According to r²SCAN, tetragonal ordered Sr0.5Ca0.5W0.5Mo0.5O4 in No. 82 has a volume of 13.8 Å³ per atom. According to LDA, trigonal Ti6CN5 in No. 164 has a volume of 9.2 Å³ per atom. At the LDA level, tetragonal TaRhZn2 intermetallic in No. 99 shows a volume of 14.2 Å³ per atom. At the HSE06 level, hexagonal Sc2PBi in No. 194 shows a volume of 22.5 Å³ per atom. According to HSE06, trigonal ordered Al0.25In0.375Ga0.375N in No. 156 has a volume of 12.6 Å³ per atom. At the r2SCAN-L level, tetragonal barium silver silicide BaAg2Si2 in No. 139 shows a volume of 22.0 Å³ per atom. At the r²SCAN level, trigonal Hf2TiSiC4 in No. 156 shows a volume of 13.8 Å³ per atom. According to HSE06, tetragonal Ga2SiS in No. 122 (-1% uniaxial strain along [100]) has a volume of 21.6 Å³ per atom.